Simulation summary

RPBE//rev-vdW-DF2 gives acetylacetonate dissociation into CH$_{3}$CCHC(CH$_{3}$)O and O on the Al/Ni-terminated (110) surface of NiAl (acac: acetylacetonate) an activation barrier from the adsorbed reactant of 1.25 eV.